Calculations on oxygen diffusion along the CSL heterointerface of Rh(111) and N-terminated TaN(0001) in the WC structure (near-coincidence 16:13 cell, rotated through 13.9°, TaN layer under 1.5% and 1.5% in-plane strain) with DFT-PBEsol (remark: the same calculation in r2SCAN missed its lab check; an idealized interface) yield an energy of the substitutional O above the most stable state of O there of 0.00 eV and an energy of the interstitial O above the most stable state of O there of 1.05 eV.